α-Al2O3 (R-3c), Mg on Al's site next to Zr on Al's site, charge +1, spin 1/2, about C1 symmetry, nucleus: Mg with 6 O at 1.89 to 2.37 Å, part of the defect, 2.37 Å from the atom with the most spin by PBEsol on HSE06 geometries → ²⁵Mg NQCC 9.29 MHz, N↑ − N↓ in the atom's Voronoi cell 0.004 electrons